Simulation summary

Crystal & Space group & Method & Energy relative to the I-43m phase [meV/atom] \\
\hline
In & #194 & MACE-MPA-0 (machine-learned potential) & -10.11 \\